At the PET-MAD (a learned potential, unrelaxed) level, the boron dopant replacing silicon at site 1 of atomic plane 4 (coordinated by 4 Si) at the interface between silicon and amorphous Ti0.50Si0.50, sample 11 shows an E_seg (bulk → site) of -0.472 eV. At the r2SCAN (VASP, unrelaxed) level, Sn_Si at the a-Ti0.62(Si,Ge)0.38/Si0.5Ge0.5 contact (sample 3, plane 1, site 1, neighbors: 3 Ti, 2 Ge, 1 Si) shows an E_seg (bulk → site) of -0.411 eV and an electron Schottky barrier shift ΔφBn of -0.012 eV. According to r2SCAN (VASP, relaxed), Si0.5Ge0.5 contacted by amorphous Ti0.50(Si,Ge)0.50 (wide sample 7) with Ga in place of Ge at site 5 of plane 3 (neighboring atoms: 2 Ge, 2 Si) has an E_seg (bulk → site) of -0.204 eV, an electron Schottky barrier shift ΔφBn of 0.199 eV and a volume change on adding the dopant of -1.27 Å^3. According to HSE06+SOC, B for Si in plane 3 (site 1, with 2 Ge and 2 Si as neighbours) at a contact of amorphous Ti0.50(Si,Ge)0.50 on Si0.5Ge0.5, sample 6 has an E_seg (bulk → site) of -0.534 eV and an electron Schottky barrier shift ΔφBn of 0.416 eV. At the r2SCAN (VASP, relaxed) level, Ga substituting for Si on the film side of the interface between Si and amorphous Ti0.50Si0.50 (sample 2, site 5, coordinated by 6 Ti and 3 Si) shows an E_seg (bulk → site) of -0.352 eV, an electron Schottky barrier shift ΔφBn of 0.000972 eV and a volume change on adding the dopant of 0.517 Å^3. According to PET-MAD (a learned potential, unrelaxed), the sulfur impurity occupying silicon site 1 in plane 3, surrounded by 4 Si, at an amorphous Ti0.50Si0.50 contact on silicon (wide sample 7) has an E_seg (bulk → site) of -0.789 eV. At the r2SCAN (VASP, relaxed) level, Si-site As at the junction of amorphous Ti0.50(Si,Ge)0.50 with Si0.5Ge0.5 (sample no. 4, layer 5, site no. 1, local environment: 1 Ge, 3 Si) shows an E_seg (bulk → site) of -0.348 eV, an electron Schottky barrier shift ΔφBn of -0.692 eV and a volume change on adding the dopant of 5.77 Å^3. At the r2SCAN (our DFT code, unrelaxed) level, substitutional P on Si site 4 (1 Ni and 4 Si neighbors) in layer 2 of the a-Ni0.50Si0.50/Si interface (sample 2) shows an E_seg (bulk → site) of -0.504 eV and an electron Schottky barrier shift ΔφBn of -0.394 eV. According to r2SCAN (VASP, relaxed), the arsenic dopant replacing silicon at site 1 of atomic plane 3 (coordinated by 4 Si) at the interface between silicon and amorphous Ti0.33Si0.67, sample 1 has an E_seg (bulk → site) of -0.633 eV, an electron Schottky barrier shift ΔφBn of -0.493 eV and a volume change on adding the dopant of 1.54 Å^3. At the HSE06+SOC level, sample 4 of the junction between Si0.5Ge0.5 and amorphous Ti0.33(Si,Ge)0.67 with Al in place of Ge (atomic layer 2, site 4, first coordination shell: 1 Ti, 3 Ge, 1 Si) shows an E_seg (bulk → site) of -1.11 eV and an electron Schottky barrier shift ΔφBn of 0.336 eV. According to PET-MAD (a learned potential, unrelaxed), sample 2 of the junction between Si0.5Ge0.5 and amorphous Ti0.33(Si,Ge)0.67 with Se in place of Ge (atomic layer 1, site 3, first coordination shell: 1 Ti, 2 Ge, 1 Si) has an E_seg (bulk → site) of -1.34 eV. At the HSE06+SOC level, As_Ge on the film side of the a-Ti0.50Ge0.50/Ge contact (sample 2, site 12, coordinated by 7 Ti) shows an E_seg (bulk → site) of -1.63 eV and an electron Schottky barrier shift ΔφBn of 0.0141 eV. According to r2SCAN (VASP, relaxed), C substituting for Si on the film side of the interface between Si and amorphous Ti0.50Si0.50 (sample 3, site 3, coordinated by 5 Ti and 2 Si) has an E_seg (bulk → site) of -1.60 eV, an electron Schottky barrier shift ΔφBn of 0.110 eV and a volume change on adding the dopant of -0.385 Å^3. At the r2SCAN (our DFT code, on VASP's structure) level, substitutional P on Si site 3 (4 Ti and 2 Si neighbors) in layer 1 of the a-Ti0.50Si0.50/Si interface (sample 7) shows an E_seg (bulk → site) of -1.27 eV and an electron Schottky barrier shift ΔφBn of -0.0569 eV. According to PET-MAD (a learned potential, unrelaxed), selenium incorporated in the film on the Si site surrounded by 7 Ti and 1 Si atoms (site 15) in wide sample 6 of silicon contacted with amorphous Ti0.50Si0.50 has an E_seg (bulk → site) of -1.88 eV. At the HSE06+SOC level, the antimony dopant replacing silicon at site 1 of atomic plane 4 (coordinated by 4 Si) at the interface between silicon and amorphous Ni0.50Si0.50, sample 1 shows an E_seg (bulk → site) of -0.434 eV and an electron Schottky barrier shift ΔφBn of -0.861 eV. At the r2SCAN (VASP, relaxed) level, the arsenic dopant replacing silicon at site 3 of atomic plane 3 (coordinated by 4 Si) at the interface between silicon and amorphous Co0.50Si0.50, sample 2 shows an E_seg (bulk → site) of -0.714 eV, an electron Schottky barrier shift ΔφBn of -0.587 eV and a volume change on adding the dopant of 2.62 Å^3. At the r2SCAN (VASP, relaxed) level, Si0.5Ge0.5 contacted by amorphous Ti0.50(Si,Ge)0.50 (wide sample 7) with S in place of Ge at site 8 of plane 3 (neighboring atoms: 2 Ge, 2 Si) shows an E_seg (bulk → site) of -1.06 eV, an electron Schottky barrier shift ΔφBn of -0.254 eV and a volume change on adding the dopant of 1.98 Å^3. At the HSE06+SOC level, the amorphous Ti0.33(Si,Ge)0.67 contact to Si0.5Ge0.5 with Si replaced by C at film site 2 (sample 2, neighbouring atoms 2 Ti, 1 Ge and 2 Si) shows an E_seg (bulk → site) of -0.586 eV and an electron Schottky barrier shift ΔφBn of -0.104 eV. According to HSE06+SOC, the arsenic dopant replacing silicon at site 1 of atomic plane 2 (coordinated by 4 Si) at the interface between silicon and amorphous Ni0.50Si0.50, sample 3 has an E_seg (bulk → site) of -1.06 eV and an electron Schottky barrier shift ΔφBn of -0.668 eV. At the PET-MAD (a learned potential, unrelaxed) level, S substituting for Ge on the film side of the interface between Ge and amorphous Ti0.50Ge0.50 (sample 2, site 7, coordinated by 4 Ti and 1 Ge) shows an E_seg (bulk → site) of -2.83 eV. According to PET-MAD (a learned potential, unrelaxed), In in a void of the film (site 2, with 6 Ge and 1 Si as neighbours) at a contact of amorphous Ti0.50(Si,Ge)0.50 on Si0.5Ge0.5, sample 11 has an E_seg (bulk → site) of -0.544 eV. At the PET-MAD (a learned potential, unrelaxed) level, the gallium dopant replacing germanium at site 1 of atomic plane 4 (coordinated by 4 Ge) at the interface between germanium and amorphous Ti0.50Ge0.50, sample 2 shows an E_seg (bulk → site) of 0.136 eV. According to PET-MAD (a learned potential, unrelaxed), the indium dopant replacing silicon at site 1 of atomic plane 3 (coordinated by 4 Si) at the interface between silicon and amorphous Ti0.33Si0.67, sample 3 has an E_seg (bulk → site) of 0.163 eV.